Computed values

## C12H16Br2N2Na2O7S2 (C2, monoclinic)
r2SCAN+rVV10 results
monolayer thickness t (top to bottom atomic plane): 14.98 Å
bulk layer spacing d: 13.99 Å
closest atomic contact between neighboring layers: 1.96 Å

## monoclinic HfO2 (P21/c), Mg on Hf's site next to Sc on Hf's site
HSE06 results
remark: the host may rearrange around Mg_Hf–Sc_Hf(+1); another spin is within 0.1 eV
spin magnetic moment in the +1 charge state: 2 μ_B

## (InxSc1−x)2O3 (x = 0.375) (Ia-3, cubic), random mixed crystal
HSE06 results
computed band gap: 4.65 eV

## BiGaIr2S6 (P21/m, monoclinic), Pb_Bi center, under the most favorable growth conditions for the defect
r2SCAN with HSE06 band edges results
formation energy ΔEf with the Fermi level at the center of the bandgap: 0.26 eV

## Sr2ZnN2(110) (I4/mmm, tetragonal), Sr2ZnN2-terminated, with Sr2ZnN2 beneath, from the bulk band edges
HSE06 results
ionization energy: 3.62 eV

## Ba2SnS4(110) (Ama2, orthorhombic), S-terminated, with S and S beneath, from the bulk band edges
r2SCAN+rVV10 results
ionization energy: 6.38 eV

## BaZnMnF6(10-11) (P312, trigonal), F-terminated, with F and Zn beneath, from the bulk band edges
HSE06 results
electron affinity (EA): 2.02 eV

## Ca(N3)2 (Fddd, orthorhombic), H_i center
r2SCAN with HSE06 band edges results
donor level (+/0) above Ev: 2.12 eV
donor level (+/0) below Ec: 2.65 eV
acceptor level (0/-) above Ev: 3.25 eV
acceptor level (0/-) below Ec: 1.51 eV